First-principles data

## reaction Ru(chd)(CO)* → Ru(chd)* + CO* on Ru(10-11), chd: 1,3-cyclohexadiene
harmonic transition-state theory on optB88-vdW//rev-vdW-DF2 results
remark: the same calculation in rev-vdW-DF2 missed its lab check on barriers; the barrier may be far too high, as the path may not begin at the reactant's lowest pose
log10 of the forward rate constant in s⁻¹ (200 °C): 6.9
log10 of the forward rate constant in s⁻¹ (300 °C): 8.2
log10 of the forward rate constant in s⁻¹ (400 °C): 9.1
log10 of the backward rate constant in s⁻¹ (300 °C, per site at unit coverages): 8.2

## elementary step H2* → 2H* on Mo(321) with a Si precoverage of 16.2 × 10¹⁴ atoms/cm², supercell area of 1.11 nm²
harmonic transition-state theory on r²SCAN+rVV10//rev-vdW-DF2 results
remark: the same calculation in rev-vdW-DF2 missed its lab check on clean surfaces' barriers
log10 of the forward rate constant in s⁻¹ (200 °C): 4.1
log10 of the forward rate constant in s⁻¹ (300 °C): 5.0
log10 of the forward rate constant in s⁻¹ (400 °C): 5.7
log10 of the backward rate constant in s⁻¹ (300 °C, per site at unit coverages): 3.6
log10 of the reaction probability per collision from the gas (300 °C): -6.6